Calculated properties

Task: estimate the DFT (r2SCAN) result for In<sub>5</sub>NiY<sub>3</sub> (space group P-62m).
Answer: frequency of the lowest Γ-point optical mode (negative values denote imaginary frequencies) 80.08 cm^-1

Q: What does DFT (r2SCAN) give for AsBa<sub>2</sub>Bi<sub>2</sub>Ca<sub>2</sub>PZn<sub>2</sub> (space group Cm) (fixed Ba<sub>2</sub>Ca<sub>2</sub>Cd<sub>2</sub>AsPBi<sub>2</sub> cell) (remark: doubtful: the result may have an error that comes from the set-up or the analysis)?
A: The mean first-shell distance ⟨R⟩ for the Zn site is 2.818 Å.